formula & symmetry & case & theory & remark & result \\
\hline
tetragonal Hf$_5$Fe$_2$Au & No. 140 & point defect Fe$_{Au}$ (q = 0), 32-atom supercell & HSEsol & - & mean density of states in a window of roughly ±0.4 eV centred on E$_F$ 0.668 states/eV per atom \\
cubic La$_2$RuPd & No. 225 & - & DFT (PBEsol) & - & mean density of states in a window of roughly ±0.4 eV centred on E$_F$ 0.593 states/eV per atom \\
tetragonal CaPtPdGa$_2$ & No. 129 & point defect Ga$_{Ca}$ (q = 0), 30-atom supercell & DFT (PBEsol) & - & mean density of states in a window of roughly ±0.4 eV centred on E$_F$ 0.408 states/eV per atom \\
tetragonal MnPt$_4$PdAs & No. 123 & point defect Cr$_{Mn}$, site fraction 1/4 & r2SCAN meta-GGA & - & mean density of states in a window of roughly ±0.4 eV centred on E$_F$ 0.420 states/eV per atom; spin polarisation near the Fermi level 38.85 %; total spin magnetic moment of the cell 17.37 μB; highest spin magnetic moment among all atomic sites 4.310 μB \\
hexagonal Zr$_4$GaGeC$_2$ & No. 187 & point defect Zr$_{i}$ (q = 0), 32-atom supercell & r2SCAN meta-GGA & - & mean density of states in a window of roughly ±0.4 eV centred on E$_F$ 0.376 states/eV per atom \\
triclinic Ru$_2$Al$_{11}$Pb & No. 1 & large pair separation & r2SCAN meta-GGA & doubtful: the average over energy may be far from the value at the Fermi level itself, and can even change the other way & mean density of states in a window of roughly ±0.4 eV centred on E$_F$ 0.279 states/eV per atom \\
cubic Mg$_2$ScZn & No. 216 & point defect Vac$_{Mg}$ (q = 0) (next to 4 Mg and 4 Sc), 32-atom supercell & mTASK & - & mean density of states in a window of roughly ±0.4 eV centred on E$_F$ 0.358 states/eV per atom \\
tetragonal HfTi$_2$Al$_4$ & No. 139 & point defect In$_{Al}$, site fraction 1/16 & rev-vdW-DF2 & - & mean density of states in a window of roughly ±0.4 eV centred on E$_F$ 0.742 states/eV per atom \\
Y4GaAsS2 & P2/m & - & r2SCAN+D3(BJ) & - & mean density of states in a window of roughly ±0.4 eV centred on E$_F$ 0.284 states/eV per atom \\
tetragonal SrMg$_2$Sn$_2$ & No. 129 & point defect Vac$_{Mg}$ (q = 0) (4-fold site), 30-atom supercell & r2SCAN meta-GGA & - & mean density of states in a window of roughly ±0.4 eV centred on E$_F$ 0.300 states/eV per atom \\
orthorhombic V$_2$WSi$_6$ & No. 21 & neutral vanadium-on-Si antisite (10-fold site), 36-atom supercell & HSE06 hybrid DFT & - & mean density of states in a window of roughly ±0.4 eV centred on E$_F$ 0.298 states/eV per atom \\
hexagonal Hf$_5$CuPb$_3$ & No. 193 & - & optB88-vdW & - & mean density of states in a window of roughly ±0.4 eV centred on E$_F$ 0.729 states/eV per atom \\